{"compound": "amorphous In-Zn oxide (In:Zn = 1:3)", "system": "O atom (neighbours Zn at 1.92 Å (which has 3 O), Zn at 2.05 Å (4 O), Zn at 2.06 Å (4 O), In at 2.18 Å (5 O); 2.78 Å from the defect) at an O vacancy (charge +2; the missing O was bonded to 4 Zn; nearest metals Zn at 2.4 Å, Zn at 2.5 Å, Zn at 2.5 Å, Zn at 2.6 Å and Zn at 2.8 Å)", "method": "LAK ΔSCF on r2SCAN geometries", "remark": "not checked against measurements; a learned potential made the glass; without the cell's charged background, about 0.2 eV higher per unit of positive charge", "O 1s core-level binding energy shift relative to the O average in the defect-free film [eV]": 0.58}
{"compound": "conversion of adsorbed Mo(CH₃)F₅ and adsorbed hydrogen into adsorbed MoF₅ and adsorbed CH₄ on Mo(111)", "method": "harmonic transition-state theory on optB88-vdW//rev-vdW-DF2", "remark": "the same calculation in rev-vdW-DF2 missed its lab check on barriers; a much lower path may exist; further bonds break past the saddle", "log₁₀(k1/s⁻¹), forward step, per site with θ = 1 for each adsorbed reactant, T = 200 °C": 0.4, "log₁₀(k1/s⁻¹), forward step, per site with θ = 1 for each adsorbed reactant, T = 300 °C": 2.6, "log₁₀(k1/s⁻¹), forward step, per site with θ = 1 for each adsorbed reactant, T = 400 °C": 4.1, "base-10 logarithm of the per-site reverse rate constant in s⁻¹ at 300 °C and unit coverages": -3.8}